Zr$_3$SnO$_8$ (P$\bar{4}$3m), (111) surface plane | r²SCAN | surface formation energy 1.29 J/m2
Nb4GaC2 (Cmcm), (023) surface | GGA-PBEsol | surface formation energy 2.56 J/m2
G-phase V$_6$Ni$_{16}$Si$_7$, (111) surface plane | r²SCAN | surface formation energy 2.27 J/m2
ilmenite-type nickel titanate, (10$\bar{1}$4) surface plane | r²SCAN | surface formation energy 1.10 J/m2
Ca$_3$Ni$_4$Ge$_4$ (I$\bar{4}$3m), (310) surface plane, spin-restricted | r²SCAN | surface formation energy 1.21 J/m2
SrBi$_3$Fe$_3$TiO$_{12}$ (R3), (10$\bar{1}$1) surface plane | r2SCAN+U | surface formation energy 1.05 J/m2
CuNbO$_3$F (P$\bar{1}$), (101) surface plane | r2SCAN+U | surface formation energy 0.65 J/m2
YFe$_6$Ga$_6$ (Immm), (011) surface plane | r²SCAN | surface formation energy 1.85 J/m2
PbMg$_{16}$Ti$_7$O$_{32}$ (C2), (11$\bar{1}$) surface plane | r²SCAN (remark: may be polar) | surface formation energy 1.58 J/m2
Dy$_2$Ir$_2$Sn (C2/c), (101) surface plane | r²SCAN | surface formation energy 1.23 J/m2
Sr2ZnO3 (Cmc21), (310) surface | r²SCAN | surface formation energy 0.47 J/m2
pyrochlore lutetium stannate, (110) surface plane | r²SCAN | surface formation energy 1.41 J/m2